[PET-MAD-S 1.6 (machine-learned potential)] Na2SnGeF4Br2 (Pm) (remark: doubtful: the cell and its end members may not have kept one structure): NaSnF2Br–NaGeF2Br mixing energy (P21/m endmembers as reference) = 1.602 meV atom⁻¹